DFT results

compound, space group, case, method, result
Rh2In3(0001) surface, P-3m1, 16.4 Å thick film, r2SCAN+SOC, work function 4.37 eV
ScZrP2, R-3m, -, PET-OMAD-S (machine-learned potential), bulk elastic modulus 120 GPa
SrMgZn2Si2(11-20) surface, P-3m1, 4.2 Å thick film, HSE06, valence band maximum below the vacuum level 3.98 eV
RbHS(010) surface, P21/m, 20.2 Å thick film, PBEsol, valence band maximum below the vacuum level 4.72 eV